PtTeO₄ (space group I4̄) by HSE06 → calculated lowest direct bandgap 1.862 eV
InHI (space group Immm) by WC → calculated lowest direct bandgap 1.596 eV
In₂Al₄P₅As (space group P3m1) by PBEsol+D3(BJ) → calculated lowest direct bandgap 1.435 eV
CuAlHf₂O₆ (space group R3), at 8 GPa by SOGGA → calculated lowest direct bandgap 1.871 eV
SrLa₂Se₂F₄ (space group I4/mmm) by evGW0@PBEsol → calculated lowest direct bandgap 3.235 eV
YVS₄ (space group I4₁/amd) by HSE06 → calculated lowest direct bandgap 1.542 eV
Sn₂ZrS₂Se₄ (space group P3̄m1) by CAM-B3LYP → calculated lowest direct bandgap 4.028 eV
SrB₂C₂ (space group I4/mcm), on the lattice of CaB2C2 by rSCAN → calculated lowest direct bandgap 0.937 eV